DFT results

[r²SCAN+rVV10] SnBi (space group No. 119): cell volume per atom = 30 Å^3/atom
[r²SCAN+rVV10, against HSE06's band edges] AgGaTeS (space group No. 9), point defect Ti(Ga): donor ionisation energy (EC − ED) = 0.92 eV, energy separation between the deepest defect level and the nearest band edge = 0.71 eV, defect luminescence band maximum = 0.77 eV, classical capture barrier = 1.00 eV
[r2SCAN] KDy3S4 (space group No. 194) (remark: 4f levels left out): calculated bandgap energy = 0.0 eV
[vdW-DF-cx] Zr2PSe2 (space group No. 186): net spin moment = 0.0 μ_B/atom
[HSEsol] Mg5Se4S (space group Cmc21): net spin moment = 0.0 μ_B/atom
[RPBE] La3Mg7Ir4 (space group No. 12), (001) surface plane: RPBE-calculated adsorption energy E_ads for OH = -1.69 eV, DFT (RPBE) adsorption energy for Cl* = -2.23 eV, E_ads(Cl) − E_ads(OH) (RPBE) = -0.539 eV
[r2SCAN] Pd5Te7 (space group No. 12), (110) surface plane: electron work function = 4.7 eV
[HSE06] RbBeBr3 (space group No. 12): calculated Eg^dir = 6.00 eV, calculated energy gap including spin-orbit interaction = 5.88 eV
[r2SCAN] Zn3Sn4VP16O48 (space group No. 3): crystal density = 3.45 g/cm^3, energy above the lowest-energy combination of other phases = 67 meV atom⁻¹, cohesive energy (E_coh) = 5.09 eV per atom
[r²SCANh] Tl4Au6Se5 (space group No. 157): calculated Eg^dir = 1.84 eV, calculated energy gap including spin-orbit interaction = 1.58 eV, crystal density = 9.01 g/cm^3, energy above the lowest-energy combination of other phases = 49 meV atom⁻¹
[r2SCAN] Co3In2 (space group No. 166), (0001) surface plane: E_surf = 1.0 J m-2
[the study of a defect (r²SCAN, along one configuration coordinate)] rutile stannic oxide, point defect N(O): total Huang-Rhys (HR) factor of the defect centre = 16.6, room-temperature linewidth of the acceptor emission band = 0.584 eV